Computed values

Q: What does DFT-HSE06 give for tetragonal Ru2LaSi2B in P4/mmm?
A: The stiffness matrix element C33 is 308.9 GPa, the stiffness matrix element C44 is 89.05 GPa, the ν_VRH is 0.229, the vL (polycrystal) is 6.788 km s⁻¹, the vt (polycrystal) is 4.023 km s⁻¹ and the Debye temperature ΘD from the average sound velocity is 533.4 K.

Task: estimate the DFT-PBEsol result for hexagonal SnAlV4C2 in P-6m2.
Answer: stiffness matrix element C33 308.3 GPa, stiffness matrix element C44 130.2 GPa, ν_VRH 0.229, vL (polycrystal) 7.316 km s⁻¹, vt (polycrystal) 4.340 km s⁻¹ and Debye temperature ΘD from the average sound velocity 618.7 K